Crystal	Symmetry	Case	Functional	Remark	Lowest eigenvalue of the elastic dipole tensor in charge state -2, with the Fermi level at the VBM (positive for lattice expansion) [eV]	Median eigenvalue of P_ij for q = -2 and E_F = E_v (positive = lattice expansion) [eV]	P_max(q = -2, E_F = E_VBM), largest eigenvalue of the elastic dipole tensor (positive = expansion) [eV]
beta-Ga2O3	C2/m	Hf on Ga's site next to a vacancy of Ga, in the lowest form on its migration path	DFT (r2SCAN)	depends on the cell's size; not checked against measurements	1.6	8.6	18.1